DFT results

crystal; symmetry; case; theory; average electron effective mass [m₀]
In3AlP4; P-43m; +2.4% biaxial strain in the (001) plane; r2SCAN+D3(BJ)-ATM; 0.13